According to r²SCAN+rVV10, VSe<sub>5</sub> (space group Cmcm) has an E<sub>exfol</sub> of 17.39 meV/Å².

At the DFT-r2SCAN level, a (010)-oriented CrB-type AlHf surface (space group Cmcm) shows a work function of 4.67 eV.

According to RPBE, the (201) surface of Pd5Ga3 (space group Pbam) (remark: on (201), next to Ga and Pd) has a ΔE‡(O<sub>2</sub>* dissociation, RPBE) of 0.119 eV, an E<sub>ads</sub>(dissociated O<sub>2</sub>, adjacent fragments, RPBE) of -2.32 eV and a RPBE transition-state energy for O<sub>2</sub> dissociation of -0.54 eV.

At the a hydrogen-like model (on r²SCAN+rVV10's band mass) level, a substitutional zinc impurity at the gallium site (Zn<sub>Ga</sub>) in CuAu-I ordered In<sub>0.5</sub>Ga<sub>0.5</sub>As (remark: a hydrogen-like estimate) shows an energy of the defect's acceptor level (E<sub>VBM</sub> = 0) of 0.02 eV and a deepest defect transition level, from the nearer of the VBM and CBM of 0.02 eV.

According to DFT-r2SCAN, Li2LaCu4 (space group I4/mmm) has a volumetric mass density of 6.04 g/cm3, a decomposition energy (negative if stable) of 40 meV atom⁻¹, a cohesive energy of 3.31 eV per atom and a D(E<sub>F</sub>) of 0.58 per eV per atom.

At the DFT-r2SCAN level, the (110) surface of CuZn2InS4 (space group I-4) shows a surface energy σ of 0.96 J/m2.

According to DFT-r2SCAN, WTaN<sub>2</sub> (space group P-6m2) has a ΔH<sub>f</sub> of -0.72 eV per atom.

At the r²SCAN+rVV10 level, WHf<sub>7</sub>N<sub>8</sub> (space group Fm-3m) shows a magnetization M of 0.00 Bohr magnetons per atom.

According to DFT-r2SCAN, the (10-14) surface of La2Co2Te (space group P63/mmc) has a surface energy σ of 0.85 J/m2.

At the DFT-PBEsol level, a (210)-oriented IrHfGe surface (space group Pnma) shows a work function of 4.45 eV.

According to r²SCAN+rVV10, Cs2CuNbSe4 (space group Fddd) has a volumetric mass density of 4.65 g/cm3, a decomposition energy (negative if stable) of -16 meV atom⁻¹ and a cohesive energy of 4.07 eV per atom.

At the DFT-HSE06 level, Ti<sub>3</sub>La<sub>2</sub>O<sub>9</sub> (space group C2/m) shows a theoretical band gap with SOC of 3.55 eV.

At the DFT-r2SCAN level, NiAs-type CrSb (space group P63/mmc) shows a crystal elongation from the Wulff construction of 1, a flatness of the Wulff polyhedron of 1.13, a Wulff area fraction of the main facet family of 54 %, an average surface energy of the equilibrium crystal shape of 1.039 J/m2, a 5 nm particle formation energy of 0.024 eV per atom and a Wulff shape sphericity Ψ of 0.95.

At the G0W0 from r²SCAN (with r²SCAN's spin-orbit coupling added) level, ordered Mg<sub>0.8</sub>Zn<sub>0.2</sub>O (space group C2/m) shows a theoretical smallest direct gap from G0W0 with spin-orbit coupling of 7.05 eV and a theoretical energy of the minimum direct gap above E<sub>g</sub> in G₀W₀ with SO coupling of 0.53 eV.

According to the study of a defect (r²SCAN+rVV10, against HSE06's band edges), the hydrogen interstitial (H<sub>i</sub>) in GaRb<sub>3</sub>Sb<sub>2</sub> (space group Ibam) has a mid-gap defect formation energy in the most favourable chemical-potential limit of 1.25 eV.

According to DFT-r2SCAN, the (201) surface of ZrTiIr (space group Pnma) has a work function of 3.49 eV.

At the DFT-r2SCAN level, DySnSbO6 (space group P312) shows a volumetric mass density of 7.05 g/cm3 and a decomposition energy (negative if stable) of 28 meV atom⁻¹.

At the r²SCAN+U+rVV10 level, a (001)-oriented NiLi<sub>2</sub>O<sub>3</sub> surface (space group C2/m) (remark: about 2.6 eV more on a face of like energy) shows an EA (semi-local DFT) of 2.11 eV and a semilocal ionisation potential IP = E<sub>vac</sub> − E<sub>V</sub> of 3.77 eV.

At the r²SCAN+rVV10, against HSE06's band edges level, a substitutional germanium impurity at the selenium site (Ge<sub>Se</sub>) in Zn<sub>2</sub>CdSe<sub>3</sub> (space group Cc) shows a donor depth below E<sub>c</sub> of 1.52 eV.

According to DFT-r2SCAN, TaTl<sub>3</sub>S<sub>4</sub> (space group I-43m) has a compression modulus of 24 GPa.

According to DFT-r2SCAN, a neutral O vacancy in Cd3SiO5 (space group P4/nmm) (O-rich) has a formation energy of 2.91 eV.

At the DFT-r2SCAN level, NiCo<sub>7</sub> (space group Fm-3m) shows an atomic volume of 10.8 Å^3/atom.

At the RPBE level, a (103)-oriented Ni<sub>2</sub>HfSi<sub>2</sub> surface (space group I4/mmm) shows an adsorption energy of atomic hydrogen at the GGA-RPBE level of -0.07 eV, an adsorption energy of atomic sulfur at the GGA-RPBE level of -2.00 eV and a RPBE adsorption energy difference E<sub>ads</sub>(H) − E<sub>ads</sub>(S) of 1.93 eV.

According to DFT-r2SCAN, Ga<sub>2</sub>AgMg<sub>5</sub> (space group I4/mcm) has an atomic volume of 19.8 Å^3/atom.